Simulation summary

When the (1 0 1) facet of CeSbTe (space group P4/nmm, no. 129) (7.8 Å slab) is calculated with DFT (r2SCAN), the net moment is 0.33 μB/atom.
We ran SevenNet-0 (machine-learned potential) on Nb₂Pd₂Pt (space group Cmcm, no. 63) and found that its elastic Debye temperature is 186.9 K.